Computed values

Calculations on the MoHF$_5$ + SiH$_4$ → MoH$_2$F$_4$ + SiH$_3$F ligand-exchange transition state in the gas phase (on the singlet potential energy surface) with ωB97X-D3(BJ) yield a bond-forming Si···F distance of 1.88 Å and a MBO(Si···F) for the bond being formed of 0.51.
Calculations on the reaction of SiF$_3$NH$_2$ with NH$_3$ to form SiF$_2$(NH$_2$)$_2$ and HF in the gas phase with ωB97X-D3(BJ) yield a reacting Si-F bond length in reactant 1 of 1.58 Å, a Mayer bond index for the Si-F bond that reacts in the first reactant of 1.16, a Hirshfeld partial charge on the Si atom of the first reactant of 0.61 e, a reacting H-N bond distance in reactant 2 of 1.01 Å and a H-N Mayer BO (reacting bond, reactant 2) of 1.00.
With ωB97X-D3(BJ), we obtain for the pre-reactive complex for gas-phase ligand exchange between IrHF$_5$ and SiH$_4$ to form IrH$_2$F$_4$ and SiH$_3$F (spin multiplicity 4) a Si–F separation for the bond created by the reaction of 3.25 Å and a bond order (Mayer) of the Si–F bond formed on going from reactants to products of 0.00.
Calculations on the second intermediate in the aqueous cleavage of the Si-F bond of Si(OH)3-F by water (2 further explicit waters, in pure water, associative path; at this point: adduct) with B3LYP-D4/C-PCM yield a Si(central)–F(leaving) bond length of 1.753 Å.
Calculations on SiF$_2$(CH$_2$CH$_3$)$_2$ + Zn(C$_2$H$_5$)$_2$ → SiF(CH$_2$CH$_3$)$_3$ + Zn(C$_2$H$_5$)F (gas-phase ligand exchange) with ωB97X-D3(BJ) yield a reacting Si-F bond length in reactant 1 of 1.60 Å, a Mayer bond index for the Si-F bond that reacts in the first reactant of 1.11, a Hirshfeld partial charge on the Si atom of the first reactant of 0.50 e, a reacting Zn-C bond distance in reactant 2 of 1.96 Å, a Zn-C Mayer BO (reacting bond, reactant 2) of 0.97 and a zinc partial charge in reactant 2 (Hirshfeld scheme) of 0.48 e.
Calculations on the transition state in the aqueous cleavage of the Si-F bond of Si(SiH3)3-F (a cluster model of silicon after a halogen's etch) by acid hydrolysis with H3O⁺ (6 further explicit waters, etchant at 1 mol/L, direct path with no adduct; at this point: Si-O forms, Si-F breaks and 2 H transfers) with B3LYP-D4/C-PCM yield a Si(central)–F(leaving) bond length of 2.007 Å, a magnitude of the imaginary vibrational frequency of 424 cm⁻¹, a d(Si–O) of the forming bond of 1.857 Å and an angle between the forming bond and the leaving-group bond of 177 °.
With ωB97X-D3(BJ), we obtain for the ZrHF$_3$ + SiH$_4$ → ZrH$_2$F$_2$ + SiH$_3$F ligand-exchange transition state in the gas phase (on the singlet potential energy surface) a bond-forming Si···F distance of 1.80 Å and a MBO(Si···F) for the bond being formed of 0.66.
With ωB97X-D3(BJ), we obtain for the transition state of the gas-phase ligand exchange HfHF3 + SiH4 → HfH2F2 + SiH3F (singlet path) a bond-forming Si···F distance of 1.79 Å and a MBO(Si···F) for the bond being formed of 0.66.